First-principles data

With GFN1-xTB (tight binding), we obtain for orthorhombic WNb₆ (space group Fmmm) (+2.4% uniaxial strain along [100]) an atomic volume of 18.7 A^3/atom.